Computed values

- RbYS2 (space group P-3m1): DFT (LDA) ΔH_f -2.16 eV per atom
- Zn2Sn2BiP2As (space group C2): PET-MAD-S 1.6 (machine-learned potential) ΔH_f -0.15 eV per atom
- CrBr2Cl (space group P1): r²SCAN+rVV10 ΔH_f -1.40 eV per atom
- YGaTe3 (space group Cmc2_1): r²SCAN+rVV10 ΔH_f -1.00 eV per atom
- AgCu5 (space group Cmmm): PET-OMat-S (machine-learned potential) ΔH_f 0.06 eV per atom
- CsLi2TeI (space group I4mm): DFT-PBEsol ΔH_f -1.25 eV per atom
- AlW3 (space group P4/mmm): RPA@r²SCAN ΔH_f 0.17 eV per atom
- Ba2TiSnS6 (space group Fm-3m): SCAN (remark: doubtful: it includes the strain energy of another functional's geometry) ΔH_f -1.51 eV per atom
- BeAg2SnTe3Se (space group P1): DFT-PBEsol ΔH_f -0.19 eV per atom
- MoNi2 (space group P6/mmm): LAK ΔH_f 0.09 eV per atom
- Au8SF6 (space group R-3): r²SCAN+D3(BJ)-ATM ΔH_f -0.52 eV per atom
- RbTlSiSe3 (space group P1): SG4 (remark: doubtful: it includes the strain energy of another functional's geometry) ΔH_f -0.68 eV per atom